Calculated properties

BaTiO3 (Amm2), -2.4% biaxial strain in the (001) plane, other dimensions held
functional: rigid-ion Morse (force field)
remark: doubtful
strain energy per atom: 19.75 meV per atom
average in-plane stress (tensile positive): -10.90 GPa

α-quartz SiO₂, +2.4% biaxial strain in (0001), no Poisson relaxation
functional: PET-OMAD-S+D3(BJ) (machine-learned potential)
strain energy per atom: 3.657 meV per atom
average in-plane stress (tensile positive): 1.913 GPa

TaTiSiGe (Pmmm, no. 47), (001) biaxial strain, ε = -2%
functional: PET-OMat-S (machine-learned potential)
strain energy per atom: 6.723 meV per atom
average in-plane stress (tensile positive): -3.488 GPa

rutile SnO₂ (P4₂/mnm, no. 136), (001) biaxial strain, ε = -1%
functional: MACE-MPA-0 (machine-learned potential)
strain energy per atom: 2.094 meV per atom
average in-plane stress (tensile positive): -2.708 GPa

Ge₃Si (P6₃mc, no. 186), (0001) biaxial strain, ε = -2.4%
functional: DFT-PBEsol
strain energy per atom: 15.78 meV per atom
average in-plane stress (tensile positive): -4.925 GPa

AlInN₂ (P3m1, no. 156), ε_[0001] = +0.5%, uniaxial
functional: DFT-PBE
strain energy per atom: 0.219 meV per atom
uniaxial tensile stress (negative in compression): 1.307 GPa

elpasolite InKCs₂F₆, shear strain of +4.5% between the [110] and [001] directions
functional: DFT (LDA)
strain energy per atom: 1.607 meV per atom
shear component of the stress tensor: 0.643 GPa

Si₂N₂O (Cmc2₁, no. 36), +3% biaxial strain in (010), no Poisson relaxation
functional: PET-OMat-S+D3(BJ) (machine-learned potential)
strain energy per atom: 22.69 meV per atom
average in-plane stress (tensile positive): 10.26 GPa

Pt₁₀SrBa (P6/mmm, no. 191), (0001) biaxial strain, ε = -1%
functional: PET-MAD-S 1.6 (machine-learned potential)
strain energy per atom: 2.821 meV per atom
average in-plane stress (tensile positive): -2.429 GPa

NbLaBa₂O₆ (C2/m, no. 12), ε_[001] = -1.5%, uniaxial
functional: vdW-DF-cx
strain energy per atom: 1.843 meV per atom
uniaxial tensile stress (negative in compression): -2.424 GPa

Al7GaN4P4 (Pm), +4.5% shear strain between [010] and [001]
functional: DFT-PBEsol
strain energy per atom: 5.168 meV per atom
shear component of the stress tensor: 2.453 GPa

Zr₃Hf₂CN₄ (I4mm, no. 107), ε_[110] = +2%, uniaxial
functional: PET-OMat-S (machine-learned potential)
strain energy per atom: 6.218 meV per atom
uniaxial tensile stress (negative in compression): 7.958 GPa

Ca₃PCl₃ perovskite, shear strain of +2.4% between the [110] and [001] directions
functional: revTPSS
strain energy per atom: 1.005 meV per atom
shear component of the stress tensor: 0.510 GPa

Mo₄Se₅Te₃ (Pm, no. 6), (001) biaxial strain, ε = -1%
functional: r2SCAN+D3(BJ)-ATM
strain energy per atom: 2.740 meV per atom
average in-plane stress (tensile positive): -1.952 GPa

Ta3SbO10 (Pmm2), +2.4% uniaxial strain along [001]
functional: PET-OMAD-S (machine-learned potential)
strain energy per atom: 6.095 meV per atom
uniaxial tensile stress (negative in compression): 5.815 GPa

NbZr₂HfO₈ (I4̄, no. 82), ε_[001] = -2%, uniaxial
functional: MACE-MPA-0 (machine-learned potential)
strain energy per atom: 4.433 meV per atom
uniaxial tensile stress (negative in compression): -6.380 GPa

LiC (Immm, no. 71), +2.4% biaxial strain in (001), no Poisson relaxation
functional: DFT-PBEsol
strain energy per atom: 4.707 meV per atom
average in-plane stress (tensile positive): 2.900 GPa

LiAu6Cd (P4/mmm), +3% shear strain between [110] and [001]
functional: DFT-PBEsol
strain energy per atom: 1.405 meV per atom
shear component of the stress tensor: 0.926 GPa

wurtzite InN, (0001) biaxial strain, ε = +0.8%
functional: GFN1-xTB (tight binding)
strain energy per atom: 0.921 meV per atom
average in-plane stress (tensile positive): 1.058 GPa

CdZnTe2 (R3m), -2.25% biaxial strain in the (0001) plane
functional: DFT-r2SCAN
remark: doubtful: it includes the strain energy of another functional's geometry
strain energy per atom: 25.67 meV per atom

CoPtOSe (R3m, no. 160), ε_[112̄0] = -3%, uniaxial
functional: CHGNet 0.3.0 (machine-learned potential)
strain energy per atom: 0.657 meV per atom
uniaxial tensile stress (negative in compression): -0.571 GPa

W3Mo4 (Fmmm), +1.6% biaxial strain in the (001) plane, other dimensions held
functional: CHGNet 0.3.0 (machine-learned potential)
strain energy per atom: 15.86 meV per atom
average in-plane stress (tensile positive): 9.458 GPa

Mn2SeTe (P-6m2), +2.4% biaxial strain in the (0001) plane, other dimensions held
functional: PET-OMat-S (machine-learned potential)
strain energy per atom: 5.426 meV per atom
average in-plane stress (tensile positive): 1.623 GPa

SnS₂ (Fd3̄m, no. 227), ε_[110] = +2%, uniaxial
functional: revTPSS
strain energy per atom: 1.896 meV per atom
uniaxial tensile stress (negative in compression): 1.278 GPa